When AuGaS₂ (space group I4̄2d) is calculated with GGA-PBEsol, the cell volume per atom is 20.8 Å3/atom.
We ran HSE on LaScO₂ (space group R3̄m) and found that its cell volume per atom is 19.4 Å3/atom.